First-principles data

* Sc2Ti4Cu3 (space group I4/mmm): GGA-PBE enthalpy of formation -0.11 eV/atom
* AgFeCl$_5$ (space group P-1, no. 2): r2SCAN+rVV10 enthalpy of formation -0.89 eV/atom
* Nb$_2$W$_2$Fe$_3$ (space group P6/mmm, no. 191): r²SCAN enthalpy of formation 0.03 eV/atom
* CsRb$_2$MnO$_4$ (space group I-42m, no. 121): r2SCAN+U enthalpy of formation -1.74 eV/atom
* kesterite-type copper zinc germanium selenide: HSE enthalpy of formation -0.50 eV/atom
* kieserite-type FeSO$_4$·H$_2$O: GGA-PBEsol enthalpy of formation -1.24 eV/atom; vs experiment: formation enthalpy -297.3 kcal/mol for FeSO4(H2O) (szomolnokite)
* LaNi3Al5 (space group P4mm): GGA-PBE enthalpy of formation -0.57 eV/atom
* ordered Zr$_{0.5}$Ti$_{2.5}$Te (space group P-4m2, no. 115): GGA-PBE enthalpy of formation -0.31 eV/atom
* PbSbO2I (space group C2/m), no spin: vdW-DF-cx enthalpy of formation -1.16 eV/atom
* LuScIr$_2$ (space group Fm-3m, no. 225): GGA-PBE enthalpy of formation -0.93 eV/atom
* Nb2NTe2 (space group R-3m): GGA-PBE enthalpy of formation -0.57 eV/atom
* FrCeV$_2$O$_7$ (space group R3m, no. 160): r²SCAN enthalpy of formation -2.87 eV/atom